Computed values

1. Al3In3P2N3Sb (Pmm2), +1% biaxial strain in the (100) plane: PBEsol average DOS within approximately ±0.4 eV of the Fermi level 0.262 states/eV per atom, strain energy E_s 1.439 meV/atom, average of the two in-plane principal stresses (tension taken as positive) 1.410 GPa
2. orthorhombic Ga2 O4 Ta1 (Imma): BEEF-vdW average DOS within approximately ±0.4 eV of the Fermi level 0.197 states/eV per atom
3. orthorhombic Cr1 Mo5 Ta6 (Immm): HSE06 average DOS within approximately ±0.4 eV of the Fermi level 0.681 states/eV per atom
4. orthorhombic B4 Ni1 Sc2 (Ibam): BEEF-vdW average DOS within approximately ±0.4 eV of the Fermi level 0.461 states/eV per atom
5. tetragonal Ru2 Se7 Sr3 (I4/mmm): vdW-DF average DOS within approximately ±0.4 eV of the Fermi level 0.752 states/eV per atom
6. monoclinic Bi1 Cu1 Te1 (C2/c): PBEsol average DOS within approximately ±0.4 eV of the Fermi level 0.400 states/eV per atom, shear modulus (VRH average) 19.87 GPa, Young's modulus (Voigt–Reuss–Hill average) 51.84 GPa, ν_VRH 0.305, speed of sound (longitudinal, polycrystalline) 2.788 km s⁻¹, transverse acoustic velocity v_T in polycrystalline form 1.478 km s⁻¹
7. orthorhombic Cr1 Mg1 Ru2 Zn1 (Pmmn), ε_biax = +2.25% in the (100) plane, all other strains zero: r²SCAN average DOS within approximately ±0.4 eV of the Fermi level 0.695 states/eV per atom, average of the two in-plane principal stresses (tension taken as positive) 5.799 GPa
8. orthorhombic K1 La2 Mn1 O5 (Immm), spiral order, spins rotating in 120° steps: r²SCAN average DOS within approximately ±0.4 eV of the Fermi level 0.236 states/eV per atom, largest local spin magnetic moment μ_spin 3.316 Bohr magnetons, energy relative to the solution from a ferromagnetic initial guess 137.6 meV per Mn atom